First-principles data

r2SCAN+rVV10//rev-vdW-DF2 predicts that the Langmuir–Hinshelwood step cyclo[C(CC)CCH(O)CHCHCH](a) + O(a) → cyclo[C(CC)CCH(O)CCHCH](a) + OH(a) over Mo(111) (remark: the same calculation in rev-vdW-DF2 missed its lab check) has a reaction barrier referenced to the separately adsorbed reactants of 1.82 eV.
transition-state theory on r2SCAN+rVV10 gives one Kr atom in amorphous SiBCN containing 8 atomic percent hydrogen (modeled as Si<sub>28</sub>B<sub>24</sub>N<sub>54</sub>C<sub>8</sub>H<sub>10</sub>) (at one cell's bottleneck, in a ring of 5 Si, 2 B, 2 C and 5 N atoms, centred 1.85 Å from the nearest atom of the undisturbed glass, closest contact Kr to B 2.52 Å) (remark: not checked against measurements; the glass is a bond-switching model; uncertain by an order of magnitude or more; a real film may be far more permeable) a decadic logarithm of the gas permeability coefficient in mol·m⁻¹·s⁻¹·Pa⁻¹ for that cell at infinite dilution and 200 °C of -36.1 and a decadic logarithm of the gas permeability coefficient in mol·m⁻¹·s⁻¹·Pa⁻¹ for that cell at infinite dilution and 400 °C of -29.6.
scalar-relativistic ωB97M-V predicts that a two-atom system of uncharged Rb and Sb in free space (lowest-lying state found, central collision (b = 0), energy in the centre-of-mass frame) (remark: not checked against measurements) has a closest-approach distance at 1 eV of 2.445 Å, a closest-approach distance at 3 eV of 2.184 Å, a closest-approach distance at 10 eV of 1.856 Å, a closest-approach distance at 30 eV of 1.554 Å, a closest-approach distance at 100 eV of 1.223 Å and a closest-approach distance at 300 eV of 0.943 Å.
HSE06 at r2SCAN's lattice predicts that the C<sub>Al</sub>–Zn<sub>Al</sub> complex in α-Al<sub>2</sub>O<sub>3</sub> (charge +2, C1 symmetry, local vibrational mode: the 2nd highest of 3) (remark: its lab check passed, but had no case like this) has an ω<sub>harm</sub> of 1422 1/cm.
B3LYP-D4/C-PCM gives the fourth transition state in the aqueous cleavage of the Si-Cl bond of SiCl3-Cl by water (helped by HF) (3 further explicit waters, etchant at 1 mol/L, associative path; at this point: Si-Cl breaks) a Si–Cl(leaving group) distance of 2.505 Å and an imaginary frequency magnitude of 58 1/cm.
a collision-limit estimate on r2SCAN-D4//PBE0-D3(BJ) gives the gas-phase reaction Rh(iPr-amd)3 → Rh(iPr-amd)2 + iPr-amd (iPr-amd: N,N'-diisopropylacetamidinato) (remark: not checked against measurements) an upper-bound log10 k(p→∞) at 200 °C, with k in s⁻¹ of -4.8, an upper-bound log10 k(p→∞) at 300 °C, with k in s⁻¹ of 0.1 and an upper-bound log10 k(p→∞) at 400 °C, with k in s⁻¹ of 3.6.
DFT-r2SCAN gives an O atom (bonded to 2 In and 2 Zn; 3.03 Å from the defect) at an O vacancy holding one H (charge -1; as H on metal; the missing O was bonded to 2 In and 2 Zn; nearest metals Zn at 1.8 Å, In at 2.0 Å, Zn at 2.3 Å, In at 2.7 Å and In at 3.7 Å) in amorphous In-Ga-Zn-O (In:Ga:Zn = 5:1:6) (remark: not checked against measurements; a learned potential made the glass; it may ionize in a larger cell; metals trap two of the electrons, and in HSE06 such forms are almost never as stable as charge +1; without the cell's charged background, about 0.2 eV higher per unit of positive charge; with the core hole its sign may differ) an O 1s XPS binding energy shift (initial-state approximation) referenced to the mean of all O sites in the defect-free film of 0.26 eV and an initial-state O 1s core-level shift (CLS) from the same atom's binding energy in the pristine structure of -0.06 eV.
ωB97X-D3(BJ) predicts that the transition state of the gas-phase abstraction GeCl4 + H → GeCl3 + HCl (doublet path) has an imaginary frequency magnitude of 1060 1/cm, a q<sub>Hirshfeld</sub> (first reactant fragment) of -0.04 e and a spin density summed over the first reactant's atoms of 0.48.